Simulation summary

VTc2Ga (space group Fm-3m), (311) surface by r²SCAN+rVV10 -> E_vac − EF 4.55 eV
Cu2TiAl (space group Fm-3m), (331) surface by r2SCAN meta-GGA -> E_vac − EF 4.09 eV
(101̄0)-oriented MAX-phase Hf₂GeC surface by r2SCAN meta-GGA -> E_vac − EF 3.81 eV
Ba₂Cu₃Ag₁₄ intermetallic (space group R3̄m), (011̄2)-oriented surface by r2SCAN meta-GGA -> E_vac − EF 3.70 eV
HfIrZn intermetallic (space group Cmcm), (021)-oriented surface by r2SCAN meta-GGA -> E_vac − EF 3.61 eV
scandium hafnium nitride Sc₅HfN₅ (space group C2/m), (201)-oriented surface by r²SCAN+rVV10 -> E_vac − EF 2.41 eV
Sc2AsSe (space group R-3m), (10-14) surface by r2SCAN meta-GGA -> E_vac − EF 3.29 eV
Nb7Mo2C8 (space group C2/m), (13-2) surface by r2SCAN meta-GGA -> E_vac − EF 3.75 eV
Tm2Rh3Ge5 (space group C2/c), (010) surface by r2SCAN meta-GGA -> E_vac − EF 4.19 eV
thorium titanium nitride ThTiN₂ (space group Pmmn), (101)-oriented surface by r2SCAN meta-GGA -> E_vac − EF 3.18 eV
tantalum niobium sulfide TaNbS (space group P4/nmm), (001)-oriented surface by vdW-DF3-opt2 -> E_vac − EF 4.30 eV
magnesium palladium silicide Mg₃Pd₁₃Si₂ (space group P4/mmm), (113)-oriented surface by r2SCAN meta-GGA -> E_vac − EF 4.62 eV
(210)-oriented CsCl-type MnNi surface by r2SCAN meta-GGA -> E_vac − EF 4.19 eV
ZrPtGe (space group Pnma), (101) surface by r2SCAN meta-GGA -> E_vac − EF 3.84 eV
(111)-oriented TiNiSi-type NbOsSi surface by r2SCAN meta-GGA -> E_vac − EF 4.50 eV
(011̄5)-oriented WMo₂C₂O₂ surface (space group R3̄m) by r2SCAN meta-GGA -> E_vac − EF 4.99 eV
manganese iron rhodium antimonide Mn₂FeRh₄Sb (space group I4₁/amd), (103)-oriented surface by r2SCAN meta-GGA -> E_vac − EF 4.32 eV
actinium ruthenium germanide AcRu₂Ge₂ (space group P4/nmm), (100)-oriented surface by r2SCAN meta-GGA -> E_vac − EF 3.76 eV
TaWMoAl intermetallic (space group Pmmm), (121)-oriented surface by r2SCAN meta-GGA -> E_vac − EF 4.16 eV
actinium nickel arsenide AcNi₂As₂ (space group P4/nmm), (112)-oriented surface, NSP calculation by r2SCAN meta-GGA -> E_vac − EF 3.63 eV
MnOs₂ intermetallic (space group Cmcm), (010)-oriented surface by r2SCAN meta-GGA -> E_vac − EF 4.79 eV
Fe8Ga (space group P-3m1), (01-13) surface by r2SCAN meta-GGA -> E_vac − EF 4.78 eV
nickel indium tantalum telluride Ni₁₂In₆TaTe₁₂ (space group P2₁/m), (010)-oriented surface, NSP calculation by r²SCAN+rVV10 -> E_vac − EF 4.36 eV
(211)-oriented cubic Laves phase ScNi₂ surface, NSP calculation by r2SCAN meta-GGA -> E_vac − EF 3.92 eV
titanium vanadium carbide TiV₅C₆ (space group C2/m), (131)-oriented surface by r2SCAN meta-GGA -> E_vac − EF 4.11 eV
ZrTaOs₂ intermetallic (space group Fm3̄m), (111)-oriented surface by r2SCAN meta-GGA -> E_vac − EF 3.14 eV
sodium lanthanum zirconium nitride NaLa₇Zr₆N₁₄ (space group R3̄), (101̄1)-oriented surface by r2SCAN meta-GGA -> E_vac − EF 2.11 eV
LaNiIr intermetallic (space group Imma), (101)-oriented surface, NSP calculation by r2SCAN meta-GGA -> E_vac − EF 2.78 eV
Sr4In2N (space group I41/amd), (100) surface by r2SCAN meta-GGA -> E_vac − EF 2.74 eV
TaNb₂Re₃ intermetallic (space group Cmmm), (100)-oriented surface by r2SCAN meta-GGA -> E_vac − EF 4.67 eV
SmCoGa₅ intermetallic (space group P4/mmm), (113)-oriented surface, NSP calculation by r2SCAN meta-GGA -> E_vac − EF 3.97 eV
iron platinum silicide Fe₃Pt₅Si (space group P4/mmm), (113)-oriented surface by r2SCAN meta-GGA -> E_vac − EF 4.97 eV